DFT results

the reaction BF3* → BF2* + F* on Rh(111) by rev-vdW-DF2 (remark: not checked against measurements) -> ΔE_rxn (species adsorbed separately) 0.94 eV
acac* + O* → CH3C(O)CHC(CH2)O* + OH* on the Pt(111) surface, acac: acetylacetonate by r²SCAN+rVV10//rev-vdW-DF2 (remark: not checked against measurements) -> ΔE_rxn (species adsorbed separately) -0.30 eV
reaction Mo((CH3)3CN)* + O* → Mo(CH3C(CH2)(CH3)N)* + OH* on Mo(110) by optB88-vdW//rev-vdW-DF2 (remark: this method puts whole depositions too far uphill; a bond is so stretched that an adsorbate may be little more than its pieces; a ligand is bound by another atom than usual) -> ΔE_rxn (species adsorbed separately) 1.04 eV
the reaction SiH3OC(CH3)(CHC(CH3)(O))* → SiH2OC(CH3)(CHC(CH3)(O))* + H* on Ru/Si-terminated CsCl-type RuSi(110) by optB88-vdW//rev-vdW-DF2 (remark: not checked against measurements; a lower, chelated state may have been missed) -> ΔE_rxn (species adsorbed separately) -0.11 eV
Si0.5Ge0.5(100)-(2×1), with one F on each dimer atom, etch step (*Si)2SiF2 → the surface without it + SiF2(g) (SiF2 leaving; once the site has reacted with 1 F2), at the Si that starts bonded to F at 1.59, F at 1.59, Si at 2.34 and Si at 2.34 Å, whose 2.34 Å bond breaks, 1.22 nm² cell by rev-vdW-DF2//r²SCAN+rVV10 (remark: r2SCAN+rVV10 missed its lab check on desorption; one random arrangement of the alloy) -> ΔEr (final state: separated products) 2.64 eV
Cu2O(100) model of the Cu native oxide, with 5.6 bridging OH sites per nm², reaction C6H11O* + H2 → C6H12O + H* at a full inhibitor layer of 3-hexyne (bound by hexyne + H* → C6H11*; 2.8 per nm²), 1.43 nm² cell by rev-vdW-DF2//r²SCAN+rVV10 (remark: r2SCAN+rVV10 missed its lab check on layers' densities and losses) -> overall reaction energy, separated reactants to separated products 0.57 eV
amorphous Si3N4 with 4.3 NH2 and 4.3 NH per nm², reaction MeSO3H → CH3SO3* + H* (MeSO3H = methanesulfonic acid), 1.16 nm² cell by HSE06-D3(BJ)//r²SCAN+rVV10 (remark: not checked against measurements; its edge-sharing tetrahedra may be unusually reactive; one patch of a glass that a learned potential made; the slab has a lower form) -> adsorbed-product state energy with respect to the isolated reactants -1.98 eV
the reaction AlBr2Cl* → AlBrCl* + Br* on Al-terminated Al3Ta(110) by rev-vdW-DF2 (remark: this method puts whole depositions too far uphill) -> ΔE_rxn (species adsorbed separately) 0.38 eV
the reaction SiF4* → SiF3* + F* on Mo/Si-terminated tetragonal MoSi2(110) by r²SCAN+rVV10//rev-vdW-DF2 (remark: not checked against measurements) -> ΔE_rxn (species adsorbed separately) -0.33 eV
elementary step AlClI* → AlI* + Cl* at the Al/Sc-terminated (111) surface of Al3Sc by r²SCAN+rVV10//rev-vdW-DF2 (remark: this method puts whole depositions too far uphill) -> ΔE_rxn (species adsorbed separately) -0.14 eV
reaction Al(CH3CH(CH2)CH3)3Cl* + Ti(N(CH3)2)2Cl* → Ti(CH3CH(CH2)CH3)(N(CH3)2)2Cl* + Al(CH3CH(CH2)CH3)2Cl* on Al-terminated γ-TiAl(110) by RPBE//rev-vdW-DF2 (remark: this method puts whole depositions too far uphill) -> ΔE_rxn (species adsorbed separately) 0.53 eV
the reaction SiCl3N(C(CH3)(NCH3))(CH3)* → Me-amd* + SiCl3* on Ni/Si-terminated NiSi(111), Me-amd: N,N'-dimethylacetamidinate by r²SCAN+rVV10//rev-vdW-DF2 (remark: not checked against measurements; a lower, chelated state may have been missed) -> ΔE_rxn (species adsorbed separately) -1.47 eV
the reaction SiHF* → SiF* + H* on Ir(111) by r²SCAN+rVV10//rev-vdW-DF2 (remark: not checked against measurements) -> ΔE_rxn (species adsorbed separately) -1.02 eV
surface reaction cyclo[C(CH3)(SiCl3)CHCHCHCH](ads) → MeCp(ads) + SiCl3(ads) on PtSi(011) with Si termination (b < a < c setting) by RPBE//rev-vdW-DF2 (remark: not checked against measurements) -> ΔE_rxn (species adsorbed separately) -0.77 eV
SiBCN (amorphous, 8 at% H, model formula Si28B24N54C8H10), reaction Si-N + HF → Si-F + H-N of one molecule with one Si-N bond, at one 1.86 Å bond picked for a low transition state, with the attacked Si bonded to 3 N and 1 C, and the leaving N to 3 Si at angles of 107° and 119° to the bond by PBE0-D3(BJ) on r²SCAN+rVV10 geometries (remark: the same calculation in r2SCAN+rVV10 missed its lab check on reaction energies; the glass is a bond-switching model; this glass's gap and easiest reactions may be those of defects; the attacked bond doesn't fully break) -> overall reaction energy from the free gas molecule and guest-free glass to the product (negative if downhill) -2.11 eV
cleavage of hydrogen from surface-bound HN(CH3)2, with N(CH3)2 and H both staying adsorbed, on θ-CuAl2(001) terminated by aluminum by r²SCAN+rVV10//rev-vdW-DF2 (remark: not checked against measurements) -> ΔE_rxn (species adsorbed separately) 0.03 eV
hydroxylated α-quartz SiO2(0001) (9.7 geminal silanols/nm²), etch step (*O)2SiF2 + Cl2(g) → (*O)SiClF2 + *OCl (Cl2 breaking the Si-O back bond), 1.44 nm² cell by HSE06-D3(BJ)//r²SCAN+rVV10 (remark: not checked against measurements; a ligand bridges two atoms, which the equation doesn't show) -> E_rxn (product minus isolated reactants) 2.15 eV
reaction Co(Cp)* → Co* + (Cp)* on Si-terminated CoSi2(111) by r²SCAN+rVV10//rev-vdW-DF2 (remark: this method puts whole depositions too far uphill) -> ΔE_rxn (species adsorbed separately) 0.91 eV
surface step AlH(CH3)2F* + TiF3* → Al(CH3)2F* + TiHF3* on the aluminum-terminated (110) face of Al3Ti by r²SCAN+rVV10//rev-vdW-DF2 (remark: this method puts whole depositions too far uphill; may include the slab's own magnetism) -> ΔE_rxn (species adsorbed separately) -0.58 eV
clean (111) facet of Cu, reaction C2F3O2* → C2F3O* + O* at a full inhibitor layer of CF3COOH (bound by CF3COOH → C2O2F3* + ½ H2; 6.1 per nm²), 1.48 nm² cell by optB88-vdW//r²SCAN+rVV10 (remark: r2SCAN+rVV10 missed its lab check on layers' densities and losses; other bonds change too; the products may lie far above their lowest places) -> reaction energy excluding product desorption 1.96 eV
elementary step RuH2(PF3)3* + * → RuH2(PF3)2* + PF3* on Ru(0001) by rev-vdW-DF2 (remark: this method puts whole depositions too far uphill; a ligand is bound by another atom than usual) -> ΔE_rxn (species adsorbed separately) -0.32 eV
the reaction CH2N* → HCN* + H* on Al-terminated RuAl(100) by rev-vdW-DF2 (remark: not checked against measurements) -> ΔE_rxn (species adsorbed separately) 0.33 eV
low-k organosilicate glass (SiCOH) with a 1:1 CH3:Si ratio (Si22C22O33H66 supercell), reaction Si-CH3 + NH3 → Si-NH2 + CH4 of one molecule with one Si-CH3 bond, at one 1.83 Å bond picked as typical, with the attacked Si bonded to 3 O and 1 C, and the leaving C to 3 H and 1 Si at angles of 110°, 111° and 111° to the bond by r²SCAN+rVV10 (remark: this method missed its lab check on reaction energies; the glass is a bond-switching model; the molecule splits at another bond first) -> E_products − E_reactants (free molecule and empty glass as reactants, byproduct removed to the gas phase) -0.70 eV
SiHCl(a) → SiCl(a) + H(a) step on the C49-TiSi2(021) slab terminated by Si (bulk cell with a < c < b) by rev-vdW-DF2 (remark: not checked against measurements) -> ΔE_rxn (species adsorbed separately) -0.48 eV